{"compound": "tetragonal Ba1 Se3", "space_group": "P-42_1m, tetragonal", "method": "DFT-r2SCAN", "ΔEf [eV/atom]": -1.24}
{"compound": "triclinic As1 B2 Bi1 O6", "space_group": "P1, triclinic", "method": "DFT-HSE06", "calculated band gap Eg [eV]": 4.55}
{"compound": "monoclinic Lu1 Pt2 Si2", "space_group": "C2/m, monoclinic", "method": "DFT-r2SCAN", "net magnetic moment μ [μ_B/atom]": 0.00}
{"compound": "Sc2Ta6Be2C9", "space_group": "R-3m", "method": "DFT-r2SCAN", "volume per atom [Å³ per atom]": 10.7}